low-cristobalite SiO2(101) (single-silanol coverage: 4.9 nm⁻²), band of the twist of SiH2 bonded to I and O (mixed with the rock of SiH2 bonded to I and O; one mode per cell) at the reacting site before the step O-SiH2I* + H2O → O-SiH2(OH)* + HI (earlier: SiH2I2 binds at O-H and loses I as HI), cell area 1.6 nm²; rev-vdW-DF2 (remark: not checked against measurements); infrared intensity (per cell, field normal to the surface): 8.1 km/mol